First-principles data

gaseous SiEtCl, name: chloro(ethyl)silicon by binary-encounter-Bethe (BEB) theory on G0W0 levels//ωB97X-D3(BJ) (remark: this method missed its lab check) -> peak total electron-impact ionization cross section 13.2 Å²
gaseous GaMe3(PH3), name: trimethyl(phosphine)gallium by binary-encounter-Bethe (BEB) theory on G0W0 levels//ωB97X-D3(BJ) (remark: this method missed its lab check) -> peak total electron-impact ionization cross section 18.6 Å²
gaseous Co(CO)(NO)(PMe3), name: carbonyl(nitrosyl)(trimethylphosphine)cobalt by binary-encounter-Bethe (BEB) theory on G0W0 levels//ωB97X-D3(BJ) (remark: not checked against measurements; spin-contaminated) -> peak total electron-impact ionization cross section 23.8 Å², electron energy at the peak of the ionization cross section 84 eV
gaseous GaH2F, name: fluorodihydridogallium by binary-encounter-Bethe (BEB) theory on Hartree-Fock orbitals with an ωB97M-V threshold (remark: this method missed its lab check) -> peak total electron-impact ionization cross section 4.48 Å²
gaseous AlI3, name: aluminium triiodide by binary-encounter-Bethe (BEB) theory on G0W0 levels//ωB97X-D3(BJ) (remark: this method missed its lab check) -> peak total electron-impact ionization cross section 19.3 Å²
gaseous ZnMe(CH2Ph), name: (benzyl)(methyl)zinc by binary-encounter-Bethe (BEB) theory on Hartree-Fock orbitals with an ωB97M-V threshold (remark: this method missed its lab check) -> peak total electron-impact ionization cross section 21.1 Å²
gaseous GeHMeCl, name: chlorohydrido(methyl)germanium by binary-encounter-Bethe (BEB) theory on G0W0 levels//ωB97X-D3(BJ) (remark: this method missed its lab check) -> peak total electron-impact ionization cross section 10.9 Å²
gaseous SiBr2I, name: dibromoiodosilyl radical by binary-encounter-Bethe (BEB) theory on G0W0 levels//ωB97X-D3(BJ) (remark: this method missed its lab check) -> peak total electron-impact ionization cross section 17.3 Å²
gaseous P(vinyl), name: vinylphosphorus by binary-encounter-Bethe (BEB) theory on Hartree-Fock orbitals with an ωB97M-V threshold (remark: this method missed its lab check) -> peak total electron-impact ionization cross section 8.51 Å²
gaseous Co(OAc)2, name: bis(acetato)cobalt by binary-encounter-Bethe (BEB) theory on G0W0 levels//ωB97X-D3(BJ) (remark: not checked against measurements) -> peak total electron-impact ionization cross section 18.5 Å², electron energy at the peak of the ionization cross section 95 eV
gaseous HfH3Cl, name: chlorotrihydridohafnium by binary-encounter-Bethe (BEB) theory on G0W0 levels//ωB97X-D3(BJ) (remark: not checked against measurements) -> peak total electron-impact ionization cross section 9.38 Å², electron energy at the peak of the ionization cross section 64 eV
gaseous AsH(OiPr)2, name: diisopropoxyarsine by binary-encounter-Bethe (BEB) theory on G0W0 levels//ωB97X-D3(BJ) (remark: this method missed its lab check) -> peak total electron-impact ionization cross section 25.1 Å²
gaseous WF3, name: tungsten trifluoride by binary-encounter-Bethe (BEB) theory on G0W0 levels//ωB97X-D3(BJ) (remark: not checked against measurements; a ground state's spin is unsure) -> peak total electron-impact ionization cross section 8.54 Å², electron energy at the peak of the ionization cross section 100 eV
gaseous TeMe(SH), name: methyl(sulfanyl)tellurium by binary-encounter-Bethe (BEB) theory on G0W0 levels//ωB97X-D3(BJ) (remark: this method missed its lab check) -> peak total electron-impact ionization cross section 13.4 Å²
gaseous MgClBr, name: bromochloromagnesium by binary-encounter-Bethe (BEB) theory on G0W0 levels//ωB97X-D3(BJ) (remark: this method missed its lab check) -> peak total electron-impact ionization cross section 10.4 Å²
gaseous Ru(C6H6)(chd), name: (benzene)(1,3-cyclohexadiene)ruthenium by binary-encounter-Bethe (BEB) theory on G0W0 levels//ωB97X-D3(BJ) (remark: not checked against measurements) -> peak total electron-impact ionization cross section 39.3 Å², electron energy at the peak of the ionization cross section 70 eV
gaseous Co(CO)2(NO)(PH3), name: dicarbonyl(nitrosyl)(phosphine)cobalt by binary-encounter-Bethe (BEB) theory on G0W0 levels//ωB97X-D3(BJ) (remark: not checked against measurements; spin-contaminated) -> peak total electron-impact ionization cross section 17.9 Å², electron energy at the peak of the ionization cross section 92 eV
gaseous PtF5, name: platinum pentafluoride by binary-encounter-Bethe (BEB) theory on G0W0 levels//ωB97X-D3(BJ) (remark: not checked against measurements) -> peak total electron-impact ionization cross section 10.9 Å², electron energy at the peak of the ionization cross section 114 eV
gaseous NbOF, name: fluorooxoniobium by binary-encounter-Bethe (BEB) theory on G0W0 levels//ωB97X-D3(BJ) (remark: not checked against measurements) -> peak total electron-impact ionization cross section 8.07 Å², electron energy at the peak of the ionization cross section 86 eV
gaseous InH2(iPr), name: dihydrido(isopropyl)indium by binary-encounter-Bethe (BEB) theory on Hartree-Fock orbitals with an ωB97M-V threshold (remark: this method missed its lab check) -> peak total electron-impact ionization cross section 13.2 Å²
gaseous [InI3]2, name: indium triiodide dimer by binary-encounter-Bethe (BEB) theory on G0W0 levels//ωB97X-D3(BJ) (remark: this method missed its lab check) -> peak total electron-impact ionization cross section 40.0 Å²
gaseous RuI(CO)3, name: tricarbonyliodoruthenium by binary-encounter-Bethe (BEB) theory on G0W0 levels//ωB97X-D3(BJ) (remark: not checked against measurements) -> peak total electron-impact ionization cross section 20.1 Å², electron energy at the peak of the ionization cross section 74 eV
gaseous In(SH)2, name: bis(sulfanyl)indium by binary-encounter-Bethe (BEB) theory on Hartree-Fock orbitals with an ωB97M-V threshold (remark: this method missed its lab check) -> peak total electron-impact ionization cross section 12.2 Å²
gaseous Se(OMe)2, name: dimethoxoselenium by binary-encounter-Bethe (BEB) theory on Hartree-Fock orbitals with an ωB97M-V threshold (remark: this method missed its lab check) -> peak total electron-impact ionization cross section 12.1 Å²